[r2SCAN+U] BaSrV2O6 (Cmc21): density = 5.52 g/cm³, energy above competing phases = 80 meV/atom
[r2SCAN meta-GGA] ordered Hf0.75Zr0.25O2 (Pnnn, #48): shear modulus = 65 GPa, Young's modulus = 175 GPa
[r2SCAN meta-GGA] strontium aluminate (SrAl2O4) (P2_1, #4): density = 3.56 g/cm³, energy above competing phases = -7 meV/atom, cohesive energy = 6.23 eV/atom
[r2SCAN+rVV10] BeSi3B21As3 (P1, #1): volume = 10.1 Å³ per atom
[r2SCAN meta-GGA] (101) LiPd3H4 surface (Cccm, #66): surface energy = 0.78 J/m²
[G0W0@r2SCAN (with r2SCAN's spin-orbit coupling added)] rhombohedral LaAlO3 (R-3c): calculated least direct gap by G0W0 with spin-orbit coupling = 6.12 eV, calculated excess of the least direct gap over the band gap by G0W0 with spin-orbit coupling = 0.07 eV
[r2SCAN meta-GGA] Si11As4 (F-43m, #216): density = 3.22 g/cm³, cohesive energy = 4.21 eV/atom
[r2SCAN meta-GGA] (100) B1 barium telluride surface: ionization potential = 4.51 eV [lab value: BaTe (cubic, Fm-3m): ionisation energy 4.8 eV (298 K, photoelectric threshold)]
[HSEsol] BeGe2Si3As2 (P-4m2, #115): volume = 19.7 Å³ per atom
[r2SCAN meta-GGA] YZrAl6 (P4/mmm, #123): density = 3.95 g/cm³, energy above competing phases = 27 meV/atom, cohesive energy = 4.40 eV/atom, states at Fermi level = 0.28 per eV per atom
[HSE06 hybrid DFT] tetrafluoromethane (CF4) (I-43m, #217): calculated least direct gap = 11.88 eV
[r2SCAN+rVV10] Sn2GeTe3 (Cmc2_1, #36): density = 6.17 g/cm³, energy above competing phases = 37 meV/atom, cohesive energy = 3.26 eV/atom